At the HSE06 level, near-interfacial V_O in an amorphous Al<sub>2</sub>O<sub>3</sub>/InGaZn<sub>4</sub>O<sub>7</sub> bilayer, both layers amorphous (5.1 Å into the amorphous Al2O3 from interface 2, total charge 0, reaction: the O vacancy + H2 → 2 H on its cations) (remark: one path at one site in one model; not checked against measurements) shows a relative energy of the final state (zero: separated neutral site and H<sub>2</sub> gas molecule) of -0.76 eV.